Simulation summary

Task: estimate the GGA-PBEsol result for FeIrMn<sub>2</sub> [No. 225] (uniaxially strained by +0.5% along [001]).
Answer: total magnetic moment per atom 1.76 μB/atom